* CuZn2GaTe4 in I-42m, tetragonal, Br_Te center, on 1 of 16 sublattice sites: DFT (PBEsol) ΔE_sub 0.49 eV
* Ta3GaC in Cmcm, Mo substituting for Ta (15-fold site), 1 in 18: r2SCAN+SOC (remark: doubtful: it includes the strain energy of another functional's geometry) ΔE_sub 0.79 eV
* FeNiGa2 in P4/mmm, tetragonal, Zn_Fe center, on 1 of 8 sublattice sites: DFT (PBEsol) (remark: doubtful: the cells may be in different spin or electronic states, so their differences needn't come from the stated change) ΔE_sub 0.62 eV
* CdZn2S3 in Cm, monoclinic, Ag_Cd center (site 2 of 2), on 1 of 6 sublattice sites: MACE-MPA-0 (machine-learned potential) ΔE_sub 1.38 eV
* Ba2ZnAl7 in P-4m2, tetragonal, Y_Ba center, on 1 of 8 sublattice sites: PET-OMAD-S (machine-learned potential) ΔE_sub -0.06 eV
* AgBC4N4 in P-43m, cubic, F_C center, on 1 of 12 sublattice sites: DFT (PBEsol) ΔE_sub 2.12 eV
* PtTe in R-3m, rhombohedral, P_Te center, on 1 of 26 sublattice sites: r2SCAN meta-GGA (remark: doubtful: it includes the strain energy of another functional's geometry) ΔE_sub 0.20 eV
* NbVO5 in Pnma, orthorhombic, Mg_V center, on 1 of 4 sublattice sites: r2SCAN meta-GGA (remark: doubtful) ΔE_sub 7.55 eV
* YNiIn in P31m, trigonal, Hf_Y center, on 1 of 9 sublattice sites: r2SCAN+SOC (remark: doubtful: it includes the strain energy of another functional's geometry) ΔE_sub 0.44 eV
* Si3CGe2 in C222_1, orthorhombic, Sn_C center, on 1 of 4 sublattice sites: r2SCAN+rVV10 ΔE_sub 1.50 eV
* SrFe2PAs in I4mm, Ga substituting for As, 1 in 5: WC (remark: doubtful: it includes the strain energy of another functional's geometry) ΔE_sub 1.20 eV
* PdTeI in P4_2/mmc, tetragonal, Cu_Pd center, on 1 of 8 sublattice sites: DFT (PBEsol) ΔE_sub 0.91 eV
* KTlTe2 in I4/mcm, tetragonal, In_Tl center, on 1 of 8 sublattice sites: DFT-LDA (remark: doubtful: it includes the strain energy of another functional's geometry) ΔE_sub -0.71 eV
* InAl2As2Sb in P3m1, S substituting for As (site 3 of 4), 1 in 12: PET-OMat-S+D3(BJ) (machine-learned potential) ΔE_sub -0.04 eV
* ordered In0.5Ga1.5NAs in Cmm2, orthorhombic, C_N center, on 1 of 8 sublattice sites: HSE06 hybrid DFT ΔE_sub 1.49 eV
* HfSnSSe3 in P2/m, monoclinic, Ga_Sn center (next to 2 S and 4 Se), on 1 of 4 sublattice sites: rev-vdW-DF2 ΔE_sub 0.31 eV
* Cd5HgSeTe5 in P3m1, Ga substituting for Hg, 1 in 4: HSE06 hybrid DFT (remark: doubtful: it includes the strain energy of another functional's geometry) ΔE_sub 0.46 eV
* BaIr2Ga9 in P6/mmm, hexagonal, Ru_Ir center, on 1 of 4 sublattice sites: r2SCAN meta-GGA ΔE_sub 0.32 eV
* BaCaCu2Si2 in P-3m1, Al substituting for Si, 1 in 8: DFT (PBEsol) (remark: doubtful) ΔE_sub 0.73 eV
* YAg2Al in Fm-3m, cubic, Zn_Ag center, on 1 of 32 sublattice sites: DFT (PBEsol) (remark: doubtful) ΔE_sub -0.24 eV
* Ca4PdO6 in R-3c, rhombohedral, S_O center, on 1 of 24 sublattice sites: HSE06 hybrid DFT ΔE_sub 2.67 eV
* Ti2Cu3Al in P63/mmc, Ga substituting for Al, 1 in 6: DFT (PBEsol) ΔE_sub -0.07 eV
* AlICl6 in P21, Br substituting for I, 1 in 6: rVV10 ΔE_sub 1.10 eV
* CrSnS2 in P-1, N substituting for S, 1 in 16: DFT-LDA (remark: doubtful: it includes the strain energy of another functional's geometry) ΔE_sub 0.21 eV
* Nb3Au in P4/mmm, Ag substituting for Au, 1 in 8: r2SCAN meta-GGA ΔE_sub 1.01 eV
* Sr2AuGa4Ge3 in P-4m2, tetragonal, Hg_Au center, on 1 of 4 sublattice sites: r2SCAN+SOC (remark: doubtful: it includes the strain energy of another functional's geometry) ΔE_sub 0.57 eV
* CoAu2CuSn4 in P2/m, Pt substituting for Cu, 1 in 4: SevenNet-l3i5 (machine-learned potential) ΔE_sub -1.18 eV
* Hg3Te2Cl2 in I2_13, cubic, I_Te center, on 1 of 8 sublattice sites: HSE06 hybrid DFT (remark: doubtful) ΔE_sub 1.30 eV
* K2NaInP2 in C2/c, Se substituting for P, 1 in 8: DFT (PBEsol) ΔE_sub -0.58 eV
* BaC2 in C2/c, monoclinic, Sr_Ba center, on 1 of 8 sublattice sites: r2SCAN+D3(BJ)-ATM ΔE_sub -0.07 eV
* ordered Sn0.5Ge0.5 in P-4m2, tetragonal, Si_Sn center (site 1 of 2), on 1 of 16 sublattice sites: r2SCAN meta-GGA ΔE_sub 0.16 eV
* LaCoH6 in R-3m, rhombohedral, Nd_La center, on 1 of 4 sublattice sites: PET-OMat-S+D3(BJ) (machine-learned potential) ΔE_sub 0.33 eV